Simulation summary

AuCaSi (C2/m, no. 12) by r2SCAN → gold 5d occupation number per atom 9.7, mean energy of the filled gold 5d states measured from the Fermi level -5.09 eV, silicon 3p occupation number per atom 3.4, mean energy of the filled silicon 3p states measured from the Fermi level -3.14 eV
In5MgCa2 (I4/mmm, no. 139) by r2SCAN → indium 5s occupation number per atom 1.3, mean energy of the filled indium 5s states measured from the Fermi level -5.14 eV, indium 5p occupation number per atom 2.4, mean energy of the filled indium 5p states measured from the Fermi level -2.45 eV